DFT results

1. clean Si(001)-2×1, reaction SbH3(g) → SbH2* + H* (dissociative adsorption) at facing atoms of two dimer rows (bare Si and bare Si), 2.36 nm² cell: r2SCAN+rVV10 (remark: a state with two lone dangling bonds may have a lower, spin-polarized form) change in the cell's outward dipole (with the products adsorbed, from the surface before the step) 0.17 e Å
2. α-cristobalite SiO2(101) with 4.9 single silanols per nm², etch step (*O)2GeF2 + H2O(g) → (*O)GeF2(OH) + *OH (H2O breaking the Ge-O back bond; once the site has reacted with 1 HF; Ge in place of the reacting Si atom), 1.63 nm² cell: r2SCAN+rVV10 Δμ$_⊥$ per cell (initial surface → adsorbed products, outward positive) -0.17 e Å